{"formula": "cubic Ti7GaN2", "sg": "Fm-3m, cubic", "xc": "GGA-PBEsol", "volume [Å³/atom]": 13.8}
{"formula": "orthorhombic TiTaN2", "sg": "Pmmn, orthorhombic", "xc": "GGA-PBEsol", "volume [Å³/atom]": 9.9}